DFT results

r²SCAN run on Tl2HgGeTe4 [I-42m] finished: enthalpy of formation = -0.25 eV atom⁻¹
r2SCAN+rVV10 run on Cs2Li2Al3Cl13 [P1] finished: ΔE vs. competing phases = 39 meV atom⁻¹
r2SCAN+rVV10 run on K4V5O14 [C2] finished: cell volume per atom = 15.6 Å3/atom
r²SCAN run on Pa-Ru-In compound Pa2Ru2In [P4/mbm] finished: volumetric mass density = 12.56 g cm⁻³, ΔE vs. competing phases = 26 meV atom⁻¹, energy of cohesion = 6.09 eV atom⁻¹, density of states at the Fermi energy = 0.85 per eV per atom